{"formula": "tetragonal Dy3Ga2", "sg": "I4/mcm, no. 140", "case": "Dy 3d core level, reference: dysprosium, in space group 194", "xc": "r2SCAN meta-GGA", "shift in binding energy [eV]": 0.19, "initial-state CLS [eV]": 0.01, "screening contribution to the core-level shift [eV]": 0.18}
{"formula": "Zn2Al2S5", "sg": "P21", "case": "at 600 K", "xc": "r2SCAN meta-GGA", "wavenumber below which modes carry 50% of the heat in a polycrystal with 100 nm grains [cm^-1]": 50, "wavenumber below which modes carry 90% of the heat in a polycrystal with 100 nm grains [cm^-1]": 98}